Relaxed structures from a DFT study of CH3CH2CCHCCHCH adsorbed on Co/Si-terminated CoSi2(110)

They can include metastable forms and reference structures, such as a clean host or a free molecule. Learned potentials proposed many of the starting structures, and made any amorphous part.

A slab (C7Co30H8Si60), relaxed in rev-vdW-DF2 with the first 54 atoms held:
105
Lattice="11.3475 0 0 -3.7825 10.6985 0 0 0 25" pbc="T T F"
Co 0 0 6
Si 6.935 0.446 6
Si 9.456 1.337 6
Co 5.043 1.783 6
Si 0.63 2.229 6
Si 3.152 3.12 6
Co -1.261 3.566 6
Si 5.674 4.012 6
Si 8.195 4.904 6
Co 3.783 5.349 6
Si -0.63 5.795 6
Si 1.891 6.687 6
Co -2.522 7.132 6
Si 4.413 7.578 6
Si 6.935 8.47 6
Co 2.522 8.915 6
Si -1.891 9.361 6
Si 0.63 10.253 6
Si 1.261 0.446 7.891
Co 8.195 0.892 7.891
Si 3.783 1.337 7.891
Si 6.304 2.229 7.891
Co 1.891 2.675 7.891
Si 8.826 3.12 7.891
Si 0 4.012 7.891
Co 6.935 4.458 7.891
Si 2.522 4.904 7.891
Si 5.043 5.795 7.891
Co 0.63 6.241 7.891
Si 7.565 6.687 7.891
Si -1.261 7.578 7.891
Co 5.674 8.024 7.891
Si 1.261 8.47 7.891
Si 3.782 9.361 7.891
Co -0.63 9.807 7.891
Si 6.304 10.253 7.891
Co 0 0 9.783
Si 6.935 0.446 9.783
Si 9.456 1.337 9.783
Co 5.043 1.783 9.783
Si 0.63 2.229 9.783
Si 3.152 3.12 9.783
Co -1.261 3.566 9.783
Si 5.674 4.012 9.783
Si 8.195 4.904 9.783
Co 3.783 5.349 9.783
Si -0.63 5.795 9.783
Si 1.891 6.687 9.783
Co -2.522 7.132 9.783
Si 4.413 7.578 9.783
Si 6.935 8.47 9.783
Co 2.522 8.915 9.783
Si -1.891 9.361 9.783
Si 0.63 10.253 9.783
Si 1.295 0.413 11.637
Si 3.772 1.298 11.641
Co 6.899 4.465 11.615
Co 0.633 6.218 11.608
Co 5.677 7.996 11.616
Co -0.62 9.767 11.641
Si 6.304 10.199 11.634
Si 6.309 2.249 11.661
Si -0.063 4.028 11.739
Si 2.531 4.922 11.701
Si 4.987 5.79 11.736
Si 7.58 6.686 11.688
Si -1.287 7.553 11.692
Si 1.288 8.464 11.684
Si 3.796 9.356 11.671
Co 8.26 0.94 11.756
Co 1.874 2.687 11.759
Si 8.837 3.192 11.75
Si 6.841 0.39 13.42
Co 5.038 1.778 13.475
Si 0.564 2.158 13.5
Si -0.552 5.974 13.548
Si 1.768 6.752 13.539
Si 4.484 7.631 13.529
Si 6.936 8.441 13.548
Si -1.934 9.324 13.503
Si 0.638 10.259 13.525
Co 7.552 10.662 13.452
Si 9.528 1.368 13.623
Si 3.228 3.121 13.552
Si 5.636 4.058 13.567
Si 7.974 4.946 13.565
Co 3.676 5.479 13.64
Co 8.816 7.079 13.598
Co 2.546 8.893 13.566
Co 9.984 3.833 13.757
C 0.291 3.251 14.998
C 2.644 4.12 15.034
C 9.274 2.418 15.179
H 7.126 2.348 15.416
C 1.342 4.076 15.524
C -0.964 3.14 15.682
H 3.388 4.537 15.737
C 8.034 2.37 16.041
H 8.068 0.21 16.359
H 1.115 4.63 16.449
H 7.97 3.292 16.647
H -1.101 3.718 16.608
C 8.048 1.138 16.953
H 7.15 1.116 17.587
H 8.936 1.137 17.603

A slab (C7Co30H8Si60), relaxed in rev-vdW-DF2 with the first 54 atoms held:
105
Lattice="11.3475 0 0 -3.7825 10.6985 0 0 0 25" pbc="T T F"
Co 0 0 6
Si 6.935 0.446 6
Si 9.456 1.337 6
Co 5.043 1.783 6
Si 0.63 2.229 6
Si 3.152 3.12 6
Co -1.261 3.566 6
Si 5.674 4.012 6
Si 8.195 4.904 6
Co 3.783 5.349 6
Si -0.63 5.795 6
Si 1.891 6.687 6
Co -2.522 7.132 6
Si 4.413 7.578 6
Si 6.935 8.47 6
Co 2.522 8.915 6
Si -1.891 9.361 6
Si 0.63 10.253 6
Si 1.261 0.446 7.891
Co 8.195 0.892 7.891
Si 3.783 1.337 7.891
Si 6.304 2.229 7.891
Co 1.891 2.675 7.891
Si 8.826 3.12 7.891
Si 0 4.012 7.891
Co 6.935 4.458 7.891
Si 2.522 4.904 7.891
Si 5.043 5.795 7.891
Co 0.63 6.241 7.891
Si 7.565 6.687 7.891
Si -1.261 7.578 7.891
Co 5.674 8.024 7.891
Si 1.261 8.47 7.891
Si 3.782 9.361 7.891
Co -0.63 9.807 7.891
Si 6.304 10.253 7.891
Co 0 0 9.783
Si 6.935 0.446 9.783
Si 9.456 1.337 9.783
Co 5.043 1.783 9.783
Si 0.63 2.229 9.783
Si 3.152 3.12 9.783
Co -1.261 3.566 9.783
Si 5.674 4.012 9.783
Si 8.195 4.904 9.783
Co 3.783 5.349 9.783
Si -0.63 5.795 9.783
Si 1.891 6.687 9.783
Co -2.522 7.132 9.783
Si 4.413 7.578 9.783
Si 6.935 8.47 9.783
Co 2.522 8.915 9.783
Si -1.891 9.361 9.783
Si 0.63 10.253 9.783
Co 8.243 0.905 11.642
Si 3.778 1.291 11.629
Si 6.354 2.203 11.622
Co 0.613 6.219 11.617
Co 5.668 8.018 11.595
Co -0.618 9.782 11.625
Si 1.274 0.416 11.661
Si 8.857 3.149 11.723
Si -0.028 4.011 11.717
Si 2.536 4.944 11.722
Si 4.987 5.813 11.733
Si 7.566 6.729 11.686
Si -1.286 7.577 11.69
Si 1.287 8.471 11.686
Si 3.779 9.374 11.676
Si 6.332 10.231 11.686
Co 1.882 2.681 11.769
Co 6.899 4.467 11.756
Co 5.083 1.77 13.436
Si 8.269 4.997 13.447
Si 6.947 0.44 13.533
Si 9.505 1.312 13.494
Si 3.253 3.099 13.503
Si 1.715 6.786 13.544
Si 4.506 7.726 13.532
Si -1.837 9.413 13.533
Si 0.666 10.259 13.51
Co -3.759 10.653 13.54
Si 0.621 2.14 13.612
Si 5.628 3.979 13.599
Si -0.61 5.962 13.576
Co -2.537 7.196 13.583
Si 6.869 8.45 13.567
Co 2.553 8.906 13.577
Co -1.231 3.69 13.675
Co 3.664 5.591 13.704
C 2.796 4.122 15.006
C 0.406 3.32 15.11
C 5.12 5.021 15.07
H 9.543 3.413 15.388
C 1.468 4.109 15.545
H 5.817 5.718 15.545
C 3.835 4.879 15.649
C -0.835 3.214 15.977
H 10.364 2.152 16.249
H 1.325 4.712 16.453
H 3.581 5.45 16.552
H -0.855 5.183 16.913
C -0.924 4.122 17.197
H 9.461 3.969 17.704
H -0.122 3.9 17.917

A slab (C7Co30H8Si60), relaxed in rev-vdW-DF2 with the first 54 atoms held:
105
Lattice="11.3475 0 0 -3.7825 10.6985 0 0 0 25" pbc="T T F"
Co 0 0 6
Si 6.935 0.446 6
Si 9.456 1.337 6
Co 5.043 1.783 6
Si 0.63 2.229 6
Si 3.152 3.12 6
Co -1.261 3.566 6
Si 5.674 4.012 6
Si 8.195 4.904 6
Co 3.783 5.349 6
Si -0.63 5.795 6
Si 1.891 6.687 6
Co -2.522 7.132 6
Si 4.413 7.578 6
Si 6.935 8.47 6
Co 2.522 8.915 6
Si -1.891 9.361 6
Si 0.63 10.253 6
Si 1.261 0.446 7.891
Co 8.195 0.892 7.891
Si 3.783 1.337 7.891
Si 6.304 2.229 7.891
Co 1.891 2.675 7.891
Si 8.826 3.12 7.891
Si 0 4.012 7.891
Co 6.935 4.458 7.891
Si 2.522 4.904 7.891
Si 5.043 5.795 7.891
Co 0.63 6.241 7.891
Si 7.565 6.687 7.891
Si -1.261 7.578 7.891
Co 5.674 8.024 7.891
Si 1.261 8.47 7.891
Si 3.782 9.361 7.891
Co -0.63 9.807 7.891
Si 6.304 10.253 7.891
Co 0 0 9.783
Si 6.935 0.446 9.783
Si 9.456 1.337 9.783
Co 5.043 1.783 9.783
Si 0.63 2.229 9.783
Si 3.152 3.12 9.783
Co -1.261 3.566 9.783
Si 5.674 4.012 9.783
Si 8.195 4.904 9.783
Co 3.783 5.349 9.783
Si -0.63 5.795 9.783
Si 1.891 6.687 9.783
Co -2.522 7.132 9.783
Si 4.413 7.578 9.783
Si 6.935 8.47 9.783
Co 2.522 8.915 9.783
Si -1.891 9.361 9.783
Si 0.63 10.253 9.783
Co 8.218 0.872 11.615
Co 1.887 2.637 11.616
Co 6.943 4.417 11.642
Si 2.514 4.842 11.627
Si 5.078 5.767 11.636
Si 7.556 6.65 11.647
Co -0.672 9.812 11.605
Si 3.795 1.33 11.682
Si 6.284 2.197 11.687
Si 8.857 3.118 11.688
Si 0.007 4.014 11.669
Co 0.682 6.282 11.736
Si -1.266 7.589 11.667
Si 1.265 8.537 11.727
Si 3.724 9.381 11.73
Si 6.331 10.275 11.731
Si 1.196 0.431 11.752
Co 5.666 8.044 11.779
Co 3.764 5.307 13.445
Si -0.716 5.76 13.442
Si 0.684 2.297 13.511
Si 5.621 3.961 13.495
Si 8.197 4.905 13.52
Co 8.808 7.119 13.5
Si 4.33 7.505 13.504
Si -1.898 9.351 13.537
Si 7.028 0.632 13.554
Si 9.343 1.415 13.558
Co 5.035 1.711 13.593
Si 3.153 3.082 13.553
Co -1.236 3.56 13.571
Si 1.944 6.692 13.591
Si 6.988 8.456 13.613
Si 0.383 10.288 13.573
Co 11.262 0.108 13.709
Co 2.411 9.193 13.71
C 4.024 8.595 15.001
C 1.663 7.807 15.068
C 6.383 9.508 15.101
H 0.519 0.199 15.499
C 5.058 9.431 15.533
H 0.685 7.887 15.551
C 2.743 8.518 15.646
C 7.343 10.219 16.039
H -2.584 8.572 16.271
H 4.8 9.989 16.448
H 2.578 9.117 16.551
H 10.553 0.215 16.677
C -3.167 9.265 16.896
H 7.515 8.663 17.533
H -2.471 9.825 17.538

A slab (C7Co30H8Si60), relaxed in rev-vdW-DF2 with the first 54 atoms held:
105
Lattice="11.3475 0 0 -3.7825 10.6985 0 0 0 25" pbc="T T F"
Co 0 0 6
Si 6.935 0.446 6
Si 9.456 1.337 6
Co 5.043 1.783 6
Si 0.63 2.229 6
Si 3.152 3.12 6
Co -1.261 3.566 6
Si 5.674 4.012 6
Si 8.195 4.904 6
Co 3.783 5.349 6
Si -0.63 5.795 6
Si 1.891 6.687 6
Co -2.522 7.132 6
Si 4.413 7.578 6
Si 6.935 8.47 6
Co 2.522 8.915 6
Si -1.891 9.361 6
Si 0.63 10.253 6
Si 1.261 0.446 7.891
Co 8.195 0.892 7.891
Si 3.783 1.337 7.891
Si 6.304 2.229 7.891
Co 1.891 2.675 7.891
Si 8.826 3.12 7.891
Si 0 4.012 7.891
Co 6.935 4.458 7.891
Si 2.522 4.904 7.891
Si 5.043 5.795 7.891
Co 0.63 6.241 7.891
Si 7.565 6.687 7.891
Si -1.261 7.578 7.891
Co 5.674 8.024 7.891
Si 1.261 8.47 7.891
Si 3.782 9.361 7.891
Co -0.63 9.807 7.891
Si 6.304 10.253 7.891
Co 0 0 9.783
Si 6.935 0.446 9.783
Si 9.456 1.337 9.783
Co 5.043 1.783 9.783
Si 0.63 2.229 9.783
Si 3.152 3.12 9.783
Co -1.261 3.566 9.783
Si 5.674 4.012 9.783
Si 8.195 4.904 9.783
Co 3.783 5.349 9.783
Si -0.63 5.795 9.783
Si 1.891 6.687 9.783
Co -2.522 7.132 9.783
Si 4.413 7.578 9.783
Si 6.935 8.47 9.783
Co 2.522 8.915 9.783
Si -1.891 9.361 9.783
Si 0.63 10.253 9.783
Co 8.193 0.895 11.58
Co 1.909 2.657 11.607
Co 6.947 4.419 11.633
Si 2.518 4.855 11.623
Si 5.084 5.766 11.642
Co -0.656 9.8 11.611
Si 1.24 0.444 11.704
Si 3.802 1.325 11.69
Si 6.284 2.199 11.697
Si 8.856 3.111 11.702
Si 0.014 4.003 11.668
Co 0.672 6.274 11.731
Si 7.55 6.661 11.668
Si -1.265 7.593 11.665
Si 1.276 8.528 11.739
Si 3.73 9.392 11.743
Si 6.308 10.275 11.734
Co 5.659 8.042 11.8
Co 3.766 5.299 13.439
Si -0.721 5.729 13.445
Si 0.751 2.329 13.537
Si 3.185 3.076 13.549
Si 5.639 3.958 13.505
Si 8.201 4.893 13.525
Co 8.83 7.117 13.485
Si 4.293 7.513 13.493
Co -0.01 0.158 13.571
Si 7.06 0.601 13.563
Si 9.35 1.345 13.556
Co 5.053 1.695 13.596
Co -1.214 3.523 13.567
Si 1.93 6.675 13.573
Si -1.923 9.386 13.571
Si 0.401 10.272 13.571
Si 6.99 8.52 13.66
Co 2.429 9.181 13.745
C 1.618 7.783 15.041
C 4.02 8.435 15.101
C 6.452 8.939 15.432
H 0.628 7.883 15.497
C 2.716 8.408 15.682
H 0.438 0.571 15.816
C 5.139 8.963 15.83
H -2.875 8.824 16.185
C 7.502 9.255 16.483
H 2.558 8.954 16.622
C 0.108 0.053 16.741
H 4.921 9.305 16.856
H 10.51 0.521 17.053
H 7.212 8.751 17.42
H 0.874 0.244 17.508

A slab (C7Co30H8Si60), relaxed in rev-vdW-DF2 with the first 54 atoms held:
105
Lattice="11.3475 0 0 -3.7825 10.6985 0 0 0 25" pbc="T T F"
Co 0 0 6
Si 6.935 0.446 6
Si 9.456 1.337 6
Co 5.043 1.783 6
Si 0.63 2.229 6
Si 3.152 3.12 6
Co -1.261 3.566 6
Si 5.674 4.012 6
Si 8.195 4.904 6
Co 3.783 5.349 6
Si -0.63 5.795 6
Si 1.891 6.687 6
Co -2.522 7.132 6
Si 4.413 7.578 6
Si 6.935 8.47 6
Co 2.522 8.915 6
Si -1.891 9.361 6
Si 0.63 10.253 6
Si 1.261 0.446 7.891
Co 8.195 0.892 7.891
Si 3.783 1.337 7.891
Si 6.304 2.229 7.891
Co 1.891 2.675 7.891
Si 8.826 3.12 7.891
Si 0 4.012 7.891
Co 6.935 4.458 7.891
Si 2.522 4.904 7.891
Si 5.043 5.795 7.891
Co 0.63 6.241 7.891
Si 7.565 6.687 7.891
Si -1.261 7.578 7.891
Co 5.674 8.024 7.891
Si 1.261 8.47 7.891
Si 3.782 9.361 7.891
Co -0.63 9.807 7.891
Si 6.304 10.253 7.891
Co 0 0 9.783
Si 6.935 0.446 9.783
Si 9.456 1.337 9.783
Co 5.043 1.783 9.783
Si 0.63 2.229 9.783
Si 3.152 3.12 9.783
Co -1.261 3.566 9.783
Si 5.674 4.012 9.783
Si 8.195 4.904 9.783
Co 3.783 5.349 9.783
Si -0.63 5.795 9.783
Si 1.891 6.687 9.783
Co -2.522 7.132 9.783
Si 4.413 7.578 9.783
Si 6.935 8.47 9.783
Co 2.522 8.915 9.783
Si -1.891 9.361 9.783
Si 0.63 10.253 9.783
Co 8.198 0.865 11.617
Co 1.902 2.634 11.641
Si 8.825 3.068 11.634
Si 0.034 3.979 11.637
Si 2.51 4.864 11.64
Co 5.638 8.034 11.613
Co -0.627 9.783 11.61
Si 1.235 0.421 11.691
Si 3.809 1.332 11.684
Si 6.318 2.225 11.67
Si 5.048 5.817 11.661
Si -1.324 7.593 11.74
Si 1.27 8.488 11.7
Si 3.726 9.357 11.736
Si 6.318 10.253 11.687
Co 7 4.508 11.758
Co 0.612 6.253 11.759
Si 7.577 6.759 11.752
Si 5.582 3.954 13.42
Si 7.003 0.497 13.527
Si 9.458 1.309 13.548
Si 0.586 2.192 13.502
Si 3.16 3.127 13.524
Co 10.072 3.529 13.453
Co 3.777 5.345 13.473
Si -0.698 5.724 13.5
Si -1.814 9.54 13.548
Si 0.509 10.319 13.537
Co 5.067 1.761 13.567
Si 8.267 4.938 13.631
Si 1.967 6.686 13.551
Si 4.376 7.625 13.567
Si 6.714 8.512 13.56
Co 2.415 9.045 13.639
Co 7.555 10.645 13.597
Co 8.723 7.399 13.759
C -0.972 6.819 14.993
C 1.381 7.692 15.028
C 8.016 5.979 15.199
H 5.877 5.882 15.346
C 0.078 7.649 15.515
C -2.224 6.708 15.688
H 2.122 8.113 15.731
C 6.746 5.914 16.025
H -0.152 8.206 16.437
H 6.739 4.931 16.533
H -2.341 7.298 16.605
H 6.577 8.018 16.585
C 6.526 7.022 17.053
H 5.528 6.916 17.502
H 7.259 6.986 17.872
